RbCsSF<sub>6</sub> (P3m1, trigonal) | PET-MAD-S 1.6 (machine-learned potential) | enthalpy of formation: -2.3 eV per atom
AlGaNiCu (P4mm, tetragonal) | r2SCAN meta-GGA | enthalpy of formation: -0.3 eV per atom
ScHfB<sub>4</sub> (P6/mmm, hexagonal), superlattice with a 1 + 1 repeat | r2SCAN meta-GGA | enthalpy of formation: -1.0 eV per atom
InLaAg<sub>2</sub>Si (I4mm, tetragonal) | HSE06 hybrid DFT (remark: doubtful: it includes the strain energy of another functional's geometry) | enthalpy of formation: -0.4 eV per atom
Ga2B2As3Sb (R3m) | vdW-DF2 | enthalpy of formation: 0.1 eV per atom
Al3CuWNb (R3m) | HSE06 hybrid DFT | enthalpy of formation: -0.3 eV per atom
TaW2NbP4 (P-6m2) | mBEEF | enthalpy of formation: -0.6 eV per atom
Lu2SiO5 (C2/c) | HSE06 hybrid DFT | enthalpy of formation: -3.3 eV per atom
Pd<sub>2</sub>Nb<sub>3</sub>Zr<sub>5</sub> (Amm2, orthorhombic) | DFT (PBEsol) | enthalpy of formation: -0.1 eV per atom
SrCaF4 (P4/mmm) | PET-MAD-S 1.6+D3(BJ) (machine-learned potential) | enthalpy of formation: -4.3 eV per atom
AsSBr (P-1, triclinic) | optB88-vdW | enthalpy of formation: -0.5 eV per atom
Co<sub>2</sub>Cr (Fmmm, orthorhombic) | HSE06 hybrid DFT | enthalpy of formation: 1.1 eV per atom
GaCaSi (Pmmm, orthorhombic) | r2SCAN meta-GGA | enthalpy of formation: -0.5 eV per atom
LiGaF4 (Cmmm) | r2SCAN meta-GGA | enthalpy of formation: -3.0 eV per atom
ilmenite cadmium metastannate (R-3, rhombohedral) | r2SCAN+rVV10 | enthalpy of formation: -1.7 eV per atom
MgZnS2 (Cm) | DFT-LDA (remark: doubtful: it includes the strain energy of another functional's geometry) | enthalpy of formation: -1.2 eV per atom
ordered Mg<sub>0.25</sub>Zn<sub>0.5</sub>Cd<sub>0.25</sub>S<sub>0.25</sub>Te<sub>0.75</sub> (Pm, monoclinic) | LAK (remark: doubtful: it includes the strain energy of another functional's geometry) | enthalpy of formation: -0.8 eV per atom
Ti3Mo3Al2 (Pmm2) | r2SCAN meta-GGA | enthalpy of formation: -0.3 eV per atom
AgAu2InSb2 (P-4m2) | r2SCAN-L | enthalpy of formation: 0.0 eV per atom
Zn<sub>6</sub>Se<sub>2</sub>Te<sub>3</sub>S (C2, monoclinic) | optB86b-vdW (remark: doubtful: it includes the strain energy of another functional's geometry) | enthalpy of formation: -0.3 eV per atom
Li<sub>8</sub>SF<sub>6</sub> (R-3, rhombohedral) | r2SCAN meta-GGA | enthalpy of formation: -2.7 eV per atom
ordered Ga<sub>0.2</sub>Al<sub>0.8</sub>Sb (I-4, tetragonal) | r2SCAN+D3(BJ) (remark: doubtful: it includes the strain energy of another functional's geometry) | enthalpy of formation: -0.2 eV per atom
spinel hafnium(IV) nitride | DFT-LDA (remark: doubtful: it includes the strain energy of another functional's geometry) | enthalpy of formation: -2.2 eV per atom
ordered In<sub>0.5</sub>Ga<sub>0.5</sub>As (P3m1, trigonal) | r2SCAN meta-GGA | enthalpy of formation: -0.4 eV per atom